Simulation summary

According to r²SCAN, KTeF$_{5}$ (Pnma) has a calculated band-gap energy of 5.96 eV. At the r²SCAN level, Sr$_{2}$BaS$_{3}$ (I4/mmm) shows a calculated band-gap energy of 2.74 eV. According to HSE, GaTlF$_{6}$ (R-3) has a calculated band-gap energy of 4.75 eV. According to HSE, ZnBa$_{2}$N$_{2}$ (I4/mmm) has a calculated band-gap energy of 1.24 eV. According to HSE, Th$_{2}$COSe (P3m1) has a calculated band-gap energy of 1.90 eV. According to r²SCAN+D4, Zn$_{2}$SbI (I-42d) has a calculated band-gap energy of 1.69 eV. At the HSE level, CsLaBe4N4 (P4/nbm) shows a calculated band-gap energy of 2.27 eV. At the HSE level, Sr3O(OH)4 (R-3m) shows a calculated band-gap energy of 5.02 eV. According to r²SCAN, BiBaO$_{2}$I (Cmcm) has a calculated band-gap energy of 3.41 eV. At the HSE level, NbLaO$_{2}$F$_{4}$ (P6$_{3}$/m) shows a calculated band-gap energy of 4.39 eV. According to r²SCAN+U, double perovskite MnSr$_{2}$TeO$_{6}$ (P2$_{1}$/c) has a calculated band-gap energy of 1.78 eV. According to r²SCAN, Nb$_{2}$CuLiS$_{4}$ (R-3m) has a calculated band-gap energy of 0.39 eV.